DFT results

Compound  Functional  Result
Mo(N(CH3)2)2 adsorbed on Mo(321)  rev-vdW-DF2  shortest adsorbate-surface Mo-Mo bond length 2.52 angstrom; shortest adsorbate-to-substrate N–Mo bond distance 2.17 angstrom; longest Mo-N bond length in the adsorbate 2.17 angstrom; longest C-N bond length in the adsorbate 1.48 angstrom
Mo((CH3)3CN)2(HN(CH3)2)(N(CH3)2)N adsorbed on Mo/N-terminated β-Mo2N(001)  rev-vdW-DF2  shortest adsorbate-surface Mo-Mo bond length 2.75 angstrom; shortest adsorbate-to-substrate H–Mo bond distance 2.12 angstrom; shortest adsorbate-to-substrate N–Mo bond distance 1.75 angstrom; C–C bond length in the adsorbate 1.54 angstrom; longest Mo-N bond length in the adsorbate 2.52 angstrom; longest C-N bond length in the adsorbate 1.48 angstrom